First-principles data

With TPSS, we obtain for BeN2OPb3 (P4/mmm) a density of states within about 0.2 eV of the Fermi level of 0.254 states/eV per atom.
Calculations on CuMgSi2Sr (I-4m2) with DFT-HSE06 yield a density of states within about 0.2 eV of the Fermi level of 0.186 states/eV per atom.
With DFT-r2SCAN, we obtain for Cu3Rh6SiSn2 (Immm) a volume of 13.9 Å³/atom.
With PET-OMat-S (machine-learned potential), we obtain for In3Pd2 (P-3m1) (+2% uniaxial deformation along [11-20]) a lowest optical phonon at the zone centre (negative if imaginary) of 74.88 cm⁻¹.
Calculations on ordered InP0.5Sb0.5 (Cm) with DFT-r2SCAN yield a highest zone-centre vibration of the computed cell of 311.0 cm⁻¹.
Calculations on CP2Sr (R-3m) with DFT-PBEsol yield a mean electron effective mass of 0.23 m_e.
Calculations on YScCu2O4 (P-3m1) with EV93 (remark: doubtful) yield a hole mass (harmonic mean over directions) of 5.576 m_e.
Calculations on SrN3I (P21/m) with DFT-r2SCAN yield a static dielectric constant of 12.7.